DFT results

ordered GaSe0.375S0.625 (P1), selenium-site chlorine (site 1 of 3), 1 in 6 by r²SCAN+D3(BJ) → a-axis length 3.639 angstrom, unit cell dimension b 6.300 angstrom, c-axis lattice parameter 16.21 angstrom, doped-site bond distance d_avg, averaged over the 3 nearest neighbours 2.630 angstrom, volume change per atom -0.341 %
ordered ZnSe0.4Te0.6 (Imm2) by r²SCAN → a-axis length 4.203 angstrom, unit cell dimension b 21.02 angstrom, c-axis lattice parameter 5.911 angstrom, ρ_calc 5.518 g/cm^3, mean nearest-neighbour distance 2.528 angstrom, average distance from Zn to its 4 nearest neighbors 2.572 angstrom
PdNb, (100) film, about 9 Å thick (on the ordered crystal's own axes) by GGA-PBEsol → a-axis length 2.818 angstrom, unit cell dimension b 5.019 angstrom, mean nearest-neighbour distance 2.670 angstrom, geometric thickness (center to center of the outermost atoms) 6.700 angstrom
WNb2Zr2C5 (Cm) by r²SCAN → a-axis length 5.559 angstrom, unit cell dimension b 3.210 angstrom, c-axis lattice parameter 13.23 angstrom
GeS2 (I-42d), sulfur-site selenium, 1 in 32 by HSE → a-axis length 5.742 angstrom, c-axis lattice parameter 9.029 angstrom, doped-site bond distance d_avg, averaged over the 2 nearest neighbours 2.350 angstrom, volume change per atom 0.531 %
Sc4As3Se (Cmmm) by r²SCAN → a-axis length 7.744 angstrom, unit cell dimension b 10.93 angstrom, c-axis lattice parameter 3.866 angstrom
MgY2 (P4/mmm), La substituting for Y (13-fold site), 1 in 16 by r²SCAN → a-axis length 3.743 angstrom, c-axis lattice parameter 12.80 angstrom, doped-site bond distance d_avg, averaged over the 13 nearest neighbours 3.614 angstrom, volume change per atom 0.412 %
SrCaCuGe2Si (Fmmm) by r²SCAN → a-axis length 8.274 angstrom, unit cell dimension b 9.020 angstrom, c-axis lattice parameter 14.30 angstrom
Sn2HfGeO8 (Immm) by r²SCAN → a-axis length 6.265 angstrom, unit cell dimension b 6.629 angstrom, c-axis lattice parameter 6.671 angstrom, ρ_calc 7.391 g/cm^3, mean nearest-neighbour distance 1.970 angstrom, shortest interatomic distance d_min 1.909 angstrom
Au4InGa2 (R-3m) by r²SCAN → a-axis length 4.234 angstrom, c-axis lattice parameter 27.61 angstrom, ρ_calc 12.11 g/cm^3, mean nearest-neighbour distance 2.679 angstrom, shortest interatomic distance d_min 2.555 angstrom
Ga5InP4As2 (C222) by r²SCAN → a-axis length 5.602 angstrom, unit cell dimension b 16.77 angstrom, c-axis lattice parameter 5.602 angstrom
InCsBr3 (R-3) by r²SCAN → a-axis length 8.200 angstrom, c-axis lattice parameter 19.69 angstrom
layered perovskite RuSr2O4 (I4/mmm), strontium-site potassium, 1 in 10 by r²SCAN → a-axis length 3.838 angstrom, c-axis lattice parameter 12.87 angstrom, doped-site bond distance d_avg, averaged over the 9 nearest neighbours 2.759 angstrom, volume change per atom -0.111 %
ordered AlP0.875As0.125 (Pm), aluminum-site cadmium (site 7 of 8), 1 in 32 by r²SCAN → a-axis length 6.758 angstrom, unit cell dimension b 3.893 angstrom, c-axis lattice parameter 12.94 angstrom, doped-site bond distance d_avg, averaged over the 4 nearest neighbours 2.532 angstrom, volume change per atom 0.633 %
Mo8V (I4/mmm) by r²SCAN → a-axis length 9.393 angstrom, c-axis lattice parameter 3.134 angstrom
GeSi2 (P63/mmc) by r²SCAN → a-axis length 3.880 angstrom, c-axis lattice parameter 19.25 angstrom